First-principles data

Compound, System, Functional, Remark, Difference in gas-referenced transition-state energy between the covered and clean surfaces (covered − clean) [eV]
the reaction H2O* → OH* + H* on Rh(211) precovered with 1.7 (MeCp) per nm², 1.78 nm² cell, r2SCAN+rVV10//rev-vdW-DF2, the same calculation in rev-vdW-DF2 missed its lab check on clean surfaces' barriers; the layer has a lower arrangement that the search missed; counts from the reactant's rearranged layer; the slab's lower magnetic state isn't used; the clean surface's cell may differ in width, 0.12
dissociation of adsorbed SiCl4 into adsorbed SiCl3 and Cl on Ni/Si-terminated NiSi(111) with 7.8 preadsorbed Ni atoms per nm², 1.16 nm² of surface per periodic cell, RPBE//rev-vdW-DF2, DFT didn't follow the whole path; it binds differently on the clean surface, -0.72